At the hybrid DFT (HSE06) level, tetragonal Cu2Nb2Sr (No. 139) shows a minimum optical phonon frequency ω_min at the Γ point (imaginary modes negative) of -82.61 1/cm. At the DFT (r2SCAN) level, trigonal TiLiTe2 (No. 164) (on the lattice of LiScTe2) shows a minimum optical phonon frequency ω_min at the Γ point (imaginary modes negative) of 80.71 1/cm. At the PET-OMAD-S (machine-learned potential) level, monoclinic AuAgBa2O4 (No. 12) (+2.25% shear strain between [100] and [001]) shows a minimum optical phonon frequency ω_min at the Γ point (imaginary modes negative) of 30.22 1/cm. According to DFT (LDA), YPb2 (Cmcm) (+1.5% biaxial strain in the (100) plane) has a minimum optical phonon frequency ω_min at the Γ point (imaginary modes negative) of 34.45 1/cm. According to PET-MAD-S 1.6 (machine-learned potential), tetragonal SnPtMg2 (No. 123) has a minimum optical phonon frequency ω_min at the Γ point (imaginary modes negative) of 47.97 1/cm. According to DFT-PBEsol, orthorhombic InBiSb2S6 (No. 44) has a minimum optical phonon frequency ω_min at the Γ point (imaginary modes negative) of -103.6 1/cm. At the r2SCAN+D4 level, hexagonal LaRbO2 (No. 194) shows a minimum optical phonon frequency ω_min at the Γ point (imaginary modes negative) of 38.03 1/cm, an average high-frequency dielectric constant of 3.556, a mean long-wavelength refractive index of 1.886 and an extraordinary minus ordinary refractive index of -0.146. According to DFT-PBEsol, CeIrCoO6 (P312) has a minimum optical phonon frequency ω_min at the Γ point (imaginary modes negative) of 129.6 1/cm. According to DFT (r2SCAN), hexagonal AlAuZr (No. 194) (-1.5% uniaxial strain along [11-20]) has a minimum optical phonon frequency ω_min at the Γ point (imaginary modes negative) of -116.5 1/cm. According to DFT (r2SCAN), orthorhombic ordered Si0.5Ge0.125Sn0.375 (No. 25) (+0.8% biaxial strain in the (010) plane) has a minimum optical phonon frequency ω_min at the Γ point (imaginary modes negative) of 69.50 1/cm. At the DFT-PBEsol level, TiGe (P213) shows a minimum optical phonon frequency ω_min at the Γ point (imaginary modes negative) of 62.34 1/cm. At the PET-OMat-S (machine-learned potential) level, hexagonal ordered Mo2CSi0.5Ge0.5 (No. 187) shows a minimum optical phonon frequency ω_min at the Γ point (imaginary modes negative) of 82.48 1/cm. According to hybrid DFT (HSE06), cubic InCdBa2 (No. 225) (on the lattice of Ba2ZnIn) has a minimum optical phonon frequency ω_min at the Γ point (imaginary modes negative) of 52.45 1/cm. At the HISS level, tetragonal ordered PbSe0.5Te0.5 (No. 129) shows a minimum optical phonon frequency ω_min at the Γ point (imaginary modes negative) of -47.40 1/cm. At the PET-OMAD-S (machine-learned potential) level, cubic ReO3 (at 6 GPa) shows a minimum optical phonon frequency ω_min at the Γ point (imaginary modes negative) of 353.9 1/cm. At the MACE-MPA-0 (machine-learned potential) level, orthorhombic ordered In0.5Al0.5As0.5Sb0.5 (No. 25) shows a minimum optical phonon frequency ω_min at the Γ point (imaginary modes negative) of 38.50 1/cm.